{"formula": "rubidium calcium trichloride(100) surface", "sg": "P4/mbm, No. 127", "case": "3.7 Å film", "xc": "hybrid DFT (HSE06)", "E_vac − E_CBM [eV]": 1.92}